First-principles data

* SrGaBi (Pnma), neutral gallium on the bismuth site, vs. pure elements, 24 atoms/cell: r²SCAN+SOC (remark: doubtful: it includes the strain energy of another functional's geometry) defect formation enthalpy ΔH_f 1.21 eV
* Pb7S4Se3 (C2/m), neutral S-on-Se antisite (site 1 of 2), 42-atom cell, from the pure elements: LDA defect formation enthalpy ΔH_f -0.19 eV
* NbWV2S8 (P3m1), neutral Li interstitial, 36-atom cell, from the pure elements: HSE06+D3(BJ) (remark: doubtful: it includes the strain energy of another functional's geometry) defect formation enthalpy ΔH_f -2.64 eV
* stannous chloride (C2/m), neutral tin vacancy (5-fold site), supercell of 27 atoms, under chlorine-rich conditions: r²SCAN (remark: doubtful: it includes the strain energy of another functional's geometry) defect formation enthalpy ΔH_f -2.70 eV